regular In–O bond, near-interface, Al2O3 on In0.5Ga0.5As(001) with cation termination, 0.5 Å into the amorphous Al2O3 from interface 1, the upper cation-terminated (001) face of In0.5Ga0.5As against Al2O3, total charge 0, reaction: among the atoms of In-O + HF, a step that breaks In-O and F-H and forms O-H by hybrid DFT (HSE06) (remark: one path at one site in one model; not checked against measurements) => reaction energy (final less initial state) -1.10 eV